{"formula": "RuMoHf2", "sg": "P4/mmm", "xc": "r2SCAN", "ρ × λ (worst axis) [×10⁻¹⁶ Ω m²]": 9.26}
{"formula": "Ir2CoW", "sg": "Amm2", "xc": "r2SCAN", "ρ × λ (worst axis) [×10⁻¹⁶ Ω m²]": 41.3}
{"formula": "Mg4Ga5Al2", "sg": "P2/m", "xc": "r2SCAN", "ρ × λ (worst axis) [×10⁻¹⁶ Ω m²]": 10.8}
{"formula": "Ca2Ni3SnGe", "sg": "Pmma", "xc": "r2SCAN", "ρ × λ (worst axis) [×10⁻¹⁶ Ω m²]": 81.2}
{"formula": "SrAuAl2", "sg": "Cmcm", "xc": "r2SCAN", "ρ × λ (worst axis) [×10⁻¹⁶ Ω m²]": 37.0}
{"formula": "InRuLa3", "sg": "P6_3/mmc", "xc": "r2SCAN", "ρ × λ (worst axis) [×10⁻¹⁶ Ω m²]": 44.9}
{"formula": "GaIr2LaP", "sg": "P4/nmm", "xc": "r2SCAN", "ρ × λ (worst axis) [×10⁻¹⁶ Ω m²]": 19.1}
{"formula": "Ir2RhSi2", "sg": "P-3m1", "xc": "r2SCAN", "ρ × λ (worst axis) [×10⁻¹⁶ Ω m²]": 17.2}
{"formula": "MoTaHf", "sg": "I4mm", "xc": "r2SCAN", "ρ × λ (worst axis) [×10⁻¹⁶ Ω m²]": 16.0}
{"formula": "Au2PtRh", "sg": "P4mm", "xc": "r2SCAN", "ρ × λ (worst axis) [×10⁻¹⁶ Ω m²]": 19.5}
{"formula": "CaAu3Zn2", "sg": "Cmcm", "xc": "r2SCAN", "ρ × λ (worst axis) [×10⁻¹⁶ Ω m²]": 26.1}
{"formula": "La4SBr5", "sg": "C2/m", "xc": "r2SCAN+rVV10", "ρ × λ (worst axis) [×10⁻¹⁶ Ω m²]": 724}
{"formula": "NbZrLi4Te2O12", "sg": "P1", "xc": "r2SCAN", "ρ × λ (worst axis) [×10⁻¹⁶ Ω m²]": 51.8}
{"formula": "Sc6BiS4", "sg": "Cmcm", "xc": "r2SCAN", "ρ × λ (worst axis) [×10⁻¹⁶ Ω m²]": 43.2}
{"formula": "AuPt3Sr2Si4", "sg": "P-4m2", "xc": "r2SCAN", "ρ × λ (worst axis) [×10⁻¹⁶ Ω m²]": 59.3}
{"formula": "Pt2Ba3Sb3", "sg": "Cmcm", "xc": "r2SCAN+rVV10", "ρ × λ (worst axis) [×10⁻¹⁶ Ω m²]": 802}
{"formula": "V2Te3", "sg": "R-3c", "xc": "r2SCAN", "ρ × λ (worst axis) [×10⁻¹⁶ Ω m²]": 50.9, "spin polarisation of the current [%]": 23}
{"formula": "PtNi3", "sg": "I4/mmm", "xc": "r2SCAN", "ρ × λ (worst axis) [×10⁻¹⁶ Ω m²]": 6.84, "spin polarisation of the current [%]": 11}
{"formula": "Mn2Sc", "sg": "Cmcm", "xc": "r2SCAN", "ρ × λ (worst axis) [×10⁻¹⁶ Ω m²]": 35.9, "spin polarisation of the current [%]": 39}
{"formula": "Rh2Sr2Ge", "sg": "Fdd2", "xc": "r2SCAN", "ρ × λ (worst axis) [×10⁻¹⁶ Ω m²]": 51.8}
{"formula": "Ca2Cu5Zn4", "sg": "Fmmm", "xc": "r2SCAN", "ρ × λ (worst axis) [×10⁻¹⁶ Ω m²]": 16.0}
{"formula": "Ni5SiTe2", "sg": "I4/mmm", "xc": "r2SCAN+rVV10", "ρ × λ (worst axis) [×10⁻¹⁶ Ω m²]": 85.2}
{"formula": "CuPt3La2Si4", "sg": "P-4m2", "xc": "r2SCAN", "ρ × λ (worst axis) [×10⁻¹⁶ Ω m²]": 25.5}
{"formula": "CrCu4S4", "sg": "I-42m", "xc": "r2SCAN", "ρ × λ (worst axis) [×10⁻¹⁶ Ω m²]": 144, "spin polarisation of the current [%]": 100}
{"formula": "Sn3Pd4Sr2Ge", "sg": "P-4m2", "xc": "r2SCAN", "ρ × λ (worst axis) [×10⁻¹⁶ Ω m²]": 37.9}
{"formula": "PtPd4Y5", "sg": "P4/mmm", "xc": "r2SCAN", "ρ × λ (worst axis) [×10⁻¹⁶ Ω m²]": 11.3}
{"formula": "YZr4Ru5", "sg": "P4/mmm", "xc": "r2SCAN", "ρ × λ (worst axis) [×10⁻¹⁶ Ω m²]": 28.5}
{"formula": "InCa3P", "sg": "C2/m", "xc": "r2SCAN+rVV10", "ρ × λ (worst axis) [×10⁻¹⁶ Ω m²]": 604}
{"formula": "BaMgAl", "sg": "Pnma", "xc": "r2SCAN", "ρ × λ (worst axis) [×10⁻¹⁶ Ω m²]": 25.3}
{"formula": "GaAu9Ag2", "sg": "P4/mmm", "xc": "r2SCAN", "ρ × λ (worst axis) [×10⁻¹⁶ Ω m²]": 11.3}
{"formula": "VMnAs2", "sg": "P-3m1", "xc": "r2SCAN", "ρ × λ (worst axis) [×10⁻¹⁶ Ω m²]": 33.3, "spin polarisation of the current [%]": 23}
{"formula": "In2RhCa", "sg": "Cmcm", "xc": "r2SCAN", "ρ × λ (worst axis) [×10⁻¹⁶ Ω m²]": 26.9}